DFT results

With r2SCAN+rVV10, we obtain for a slab model of the monoclinic Hf0.5Zr0.5O2 (111) surface (P21/c, free-standing, 8 cation layers) (hafnium and zirconium occupying alternate planes, 4 H2O added to each face of the 49 Å² cell) (remark: not checked against measurements; sensitive to the arrangement of H) a mean bond distance of OH bridging 2 cations on the side with the lower vacuum level of 2.15 angstrom, a mean q_Bader of OH bound to 2 cations (face with lower E_vac) of -0.69 e, an average bond distance d_avg on the lower-vacuum-level face for H2O coordinated by 1 cation of 2.37 angstrom and an average Bader charge of H2O bonded to 1 cation on the surface with the lower vacuum level of 0.01 e. Calculations on a vacuum-separated HfO2 (001) slab containing 6 cation planes and constructed from the non-centrosymmetric orthorhombic structure (space group Pca2_1) (polar c axis, 1×2 supercell, 2 OH⁻ adsorbed on the positive surface and as many H⁺ on the negative surface per 52 Å² cell) with r2SCAN+rVV10 (remark: not checked against measurements) yield a mean length of the bonds from OH to its 2 coordinating metal ions at the positive polar termination of 2.19 angstrom and an average Bader charge of OH coordinated to 2 cations on the positively polarized surface of -0.68 e.